First-principles data

[PBEsol] PdFr2H6 [No. 225], neutral hydrogen monovacancy, 36-atom host supercell (remark: doubtful): calculated widest gap near the Fermi level = 1.610 eV
[PBEsol] AgAu2Mg2 [No. 127], (101) slab, d_slab = 11.9 Å: calculated band gap = 0.00 eV
[LDA] HfSc2BaO6 [No. 26] (remark: doubtful: it includes the strain energy of another functional's geometry): formation energy = -3.67 eV/atom
[r²SCAN] Zr2B [C2/m]: bulk modulus = 127 GPa
[TM] GaMg2 [No. 189], tin-for-magnesium substitution (13-fold site), 1 of 18 replaced (remark: doubtful): density of states within about 0.4 eV of the Fermi level = 0.344 states/eV per atom
[r²SCAN] Cd6MgTe7 [No. 8], antimony-for-cadmium substitution (site 3 of 3), 1 of 12 replaced: substitution energy = 2.43 eV
[r²SCAN] Pd6Ca2Si [No. 166], (0001) slab, d_slab = 15.1 Å: calculated band gap = 0.00 eV
[HISS] InAg8Au2 [No. 12], (001) slab, d_slab = 18.7 Å: density of states within about 0.2 eV of the Fermi level = 0.222 states/eV per atom